Formula & Symmetry & Case & Method & Remark & Result \\
\hline
trigonal In$_3$Ga$_5$Sb$_8$ & P3m1 & neutral missing indium atom (v$_{\mathrm{In}}$) (site 3 of 3), 48-atom supercell & hybrid DFT (HSE06) & doubtful & total spin magnetic moment of the cell 1 μ_B; largest atomic spin magnetic moment 0.118 μ_B \\
K3PtH5 & P4/mbm & Au substituting for Pt, 1 in 4 & DFT-PBEsol & - & total spin magnetic moment of the cell 1 μ_B; largest atomic spin magnetic moment 0.084 μ_B \\
rhombohedral Rh$_3$Bi$_2$S$_2$ & R$\bar{3}$m & manganese-on-rhodium substitution (Mn$_{\mathrm{Rh}}$), 1 out of 12 & hybrid DFT (HSE06) & doubtful & total spin magnetic moment of the cell 6.565 μ_B \\
titanite-type CaAlSiO$_4$F & - & indium-on-silicon substitution (In$_{\mathrm{Si}}$), 1 out of 4 & DFT-PBEsol & - & total spin magnetic moment of the cell 1 μ_B; largest atomic spin magnetic moment 0.244 μ_B \\
orthorhombic AgCoF$_4$ & Cmmm & zinc-on-cobalt substitution (Zn$_{\mathrm{Co}}$), 1 out of 4 & DFT (r2SCAN) & not the ground state & total spin magnetic moment of the cell 11 μ_B; largest atomic spin magnetic moment 3.069 μ_B \\
orthorhombic ZnSiN2 & Pna21 & Fe substituting for Si, 1 in 8 & DFT-PBEsol & - & total spin magnetic moment of the cell 4 μ_B; largest atomic spin magnetic moment 2.815 μ_B \\
delafossite ScCuO$_2$ & R$\bar{3}$m & tellurium-on-copper substitution (Te$_{\mathrm{Cu}}$), 1 out of 7 & DFT (r2SCAN) & - & total spin magnetic moment of the cell 1 μ_B; largest atomic spin magnetic moment 0.121 μ_B \\
trigonal Ca$_2$CdO$_3$ & P$\bar{3}$m1 & chlorine-on-oxygen substitution (Cl$_{\mathrm{O}}$) (next to 3 Ca and 3 Cd), 1 out of 12 & AM05 & doubtful: the moment doesn't fit the electron count, so bands are partly filled on this k-mesh & total spin magnetic moment of the cell 0.556 μ_B; largest atomic spin magnetic moment 0.066 μ_B \\
NaScP2S6 & Fdd2 & Bi substituting for S (site 2 of 3), 1 in 24 & DFT (LDA) & - & total spin magnetic moment of the cell 1.001 μ_B; largest atomic spin magnetic moment 0.342 μ_B \\
chalcopyrite copper aluminium disulphide & I$\bar{4}$2d & nickel-on-aluminum substitution (Ni$_{\mathrm{Al}}$), 1 out of 8 & DFT (r2SCAN) & - & total spin magnetic moment of the cell 3 μ_B; largest atomic spin magnetic moment 1.346 μ_B \\
Ba2FeWO6 & Fm-3m & Cu substituting for Fe, 1 in 4 & DFT (r2SCAN) & - & total spin magnetic moment of the cell 13 μ_B; largest atomic spin magnetic moment 3.819 μ_B \\
hexagonal KHBr$_2$ & P6$_3$/mmc & neutral hydrogen interstitial (H$_{\mathrm{i}}$), 32-atom supercell & DFT (r2SCAN) & doubtful: two programs disagree under PBEsol & total spin magnetic moment of the cell 1 μ_B; largest atomic spin magnetic moment 0.424 μ_B \\
monoclinic silicon(IV) sulfide (SiS$_2$) & P2$_1$/c & iodine-on-sulfur substitution (I$_{\mathrm{S}}$) (site 2 of 2), 1 out of 24 & r2SCAN+D3(BJ) & - & total spin magnetic moment of the cell 1 μ_B; largest atomic spin magnetic moment 0.261 μ_B \\
monoclinic Mg$_3$Cd$_2$Zn$_3$Se$_8$ & Pm & antimony-on-selenium substitution (Sb$_{\mathrm{Se}}$) (site 7 of 8), 1 out of 16 & DFT (LDA) & doubtful: the moment doesn't fit the electron count, so bands are partly filled on this k-mesh & total spin magnetic moment of the cell 0.556 μ_B; largest atomic spin magnetic moment 0.283 μ_B \\
monoclinic CsAgTeS$_3$ & P2$_1$/c & antimony-on-sulfur substitution (Sb$_{\mathrm{S}}$) (site 3 of 3), 1 out of 12 & DFT (r2SCAN) & - & total spin magnetic moment of the cell 1 μ_B; largest atomic spin magnetic moment 0.312 μ_B \\
rhombohedral Sr$_2$CuO$_2$At & R$\bar{3}$m & cobalt-on-copper substitution (Co$_{\mathrm{Cu}}$), 1 out of 4 & DFT-PBEsol & - & total spin magnetic moment of the cell 2 μ_B; largest atomic spin magnetic moment 1.692 μ_B \\
orthorhombic SnSiGe$_2$ & Pmm2 & neutral missing germanium atom (v$_{\mathrm{Ge}}$) (site 3 of 6), 32-atom supercell & optPBE-vdW & doubtful & total spin magnetic moment of the cell 0.002 μ_B \\
tetragonal Na$_2$CdTiO$_4$ & I$\bar{4}$ & phosphorus-on-oxygen substitution (P$_{\mathrm{O}}$), 1 out of 16 & DFT-PBEsol & - & total spin magnetic moment of the cell 1 μ_B; largest atomic spin magnetic moment 0.454 μ_B \\
LiCd2AlSe4 & I-4 & Sn substituting for Al, 1 in 5 & DFT-PBEsol & - & total spin magnetic moment of the cell 0.926 μ_B; largest atomic spin magnetic moment 0.149 μ_B \\
cubic double perovskite Ba$_2$ZnReO$_6$ & - & neutral missing oxygen atom (v$_{\mathrm{O}}$), 40-atom supercell & DFT (r2SCAN) & - & total spin magnetic moment of the cell 6 μ_B \\
tetragonal Sr$_2$As & I4/mmm & neutral missing strontium atom (v$_{\mathrm{Sr}}$) (8-fold site), 30-atom supercell & DFT (LDA) & - & total spin magnetic moment of the cell 0.018 μ_B; largest atomic spin magnetic moment 0.002 μ_B \\
Sr2CoNbO6 & Fm-3m & neutral Co-on-Nb antisite, 40-atom cell & OFR2 & - & total spin magnetic moment of the cell 6.004 μ_B; largest atomic spin magnetic moment 2.688 μ_B \\
trigonal MgCdSSe & P3m1 & antimony-on-sulfur substitution (Sb$_{\mathrm{S}}$) (site 3 of 3), 1 out of 9 & optB88-vdW & - & total spin magnetic moment of the cell 1 μ_B; largest atomic spin magnetic moment 0.510 μ_B \\
monoclinic CaGe$_2$O$_5$ & - & indium-on-germanium substitution (In$_{\mathrm{Ge}}$) (4-fold site), 1 out of 8 & DFT-PBEsol & - & total spin magnetic moment of the cell 1 μ_B; largest atomic spin magnetic moment 0.232 μ_B \\
Ca$_2$MnBr$_6$ & - & sulfur-on-bromine substitution (S$_{\mathrm{Br}}$) (next to 2 Ca and 1 Mn) in a sheet, 1 out of 18 & DFT (r2SCAN) & - & total spin magnetic moment of the cell 14 μ_B; largest atomic spin magnetic moment 4.618 μ_B \\
trigonal Sr$_3$Al$_2$MoO$_9$ & P$\bar{3}$m1 & nitrogen-on-oxygen substitution (N$_{\mathrm{O}}$) (next to 1 Al and 1 Mo), 11.1% N substitution & DFT (LDA) & doubtful & total spin magnetic moment of the cell 0.282 μ_B; largest atomic spin magnetic moment 0.059 μ_B \\
monoclinic Na$_2$ScSbSe$_4$ & P2/m & tin-on-antimony substitution (Sn$_{\mathrm{Sb}}$), 1 out of 4 & rVV10 & doubtful & total spin magnetic moment of the cell 0.007 μ_B; largest atomic spin magnetic moment 0.001 μ_B \\
hexagonal Co$_6$SiGe$_2$ & P$\bar{6}$2m & aluminum-on-germanium substitution (Al$_{\mathrm{Ge}}$), 1 out of 6 & DFT-PBEsol & doubtful & total spin magnetic moment of the cell 14.81 μ_B \\
24R-SiC & R3m & Ga substituting for Si (site 3 of 8), 12.5% Ga & DFT (LDA) & doubtful & total spin magnetic moment of the cell 0.152 μ_B; largest atomic spin magnetic moment 0.111 μ_B \\
kesterite-type CZGeS & - & nickel-on-copper substitution (Ni$_{\mathrm{Cu}}$) (site 2 of 2), 12.5% Ni substitution & DFT (r2SCAN) & - & total spin magnetic moment of the cell 1 μ_B; largest atomic spin magnetic moment 0.844 μ_B \\
rhombohedral HfNb$_3$O$_6$ & R$\bar{3}$ & tantalum-on-hafnium substitution (Ta$_{\mathrm{Hf}}$), 1 out of 4 & DFT (r2SCAN) & - & total spin magnetic moment of the cell 1 μ_B; largest atomic spin magnetic moment 0.068 μ_B \\
hexagonal Ca$_3$BPO$_3$ & P6$_3$/mmc & nickel-on-boron substitution (Ni$_{\mathrm{B}}$), 1 out of 6 & DFT-PBEsol & - & total spin magnetic moment of the cell 1 μ_B; largest atomic spin magnetic moment 0.830 μ_B \\